Q: What does AK13 give for magnesium mercury zinc telluride (Mg$_{3}$HgZn$_{2}$Te$_{6}$) [P3m1]?
A: The harmonic average of the effective mass of holes over crystal directions is 0.413 m0.

Q: What does r2SCAN meta-GGA give for LiZnAs [P63/mmc]?
A: The harmonic average of the effective mass of holes over crystal directions is 0.198 m0.

Task: estimate the r2SCAN+rVV10 result for CaSr2Br6 [R-3m].
Answer: harmonic average of the effective mass of holes over crystal directions 1.170 m0

Q: What does r2SCAN meta-GGA give for In$_{4}$AlAsP$_{4}$ [R3m]?
A: The harmonic average of the effective mass of holes over crystal directions is 0.204 m0.

Q: What does TASK give for YGaSi$_{2}$O$_{7}$ [C2] (remark: doubtful)?
A: The harmonic average of the effective mass of holes over crystal directions is 2.098 m0.

Task: estimate the r2SCAN+D3(BJ) result for Rb$_{2}$Cu$_{2}$TeSe [Amm2].
Answer: harmonic average of the effective mass of holes over crystal directions 0.542 m0

Q: What does rVV10 give for beryllium magnesium tin phosphide (BeMgSn$_{2}$P$_{4}$) [I$\bar{4}$2m]?
A: The harmonic average of the effective mass of holes over crystal directions is 0.199 m0, the shear modulus (VRH average) is 36.48 GPa, the E$_{VRH}$ is 92.05 GPa, the single-crystal elastic constant C11 is 103.1 GPa and the single-crystal elastic constant C12 is 46.65 GPa.

Task: estimate the DFT-LDA result for Pb$_{2}$Zn$_{2}$S$_{3}$Te [Pm].
Answer: harmonic average of the effective mass of holes over crystal directions 0.859 m0